DFT results

## TiOS in P213
r2SCAN results
lattice contribution to the thermal conductivity at 300 K, maximized over direction (Boltzmann equation, r2SCAN functional): 9.08 W/m-K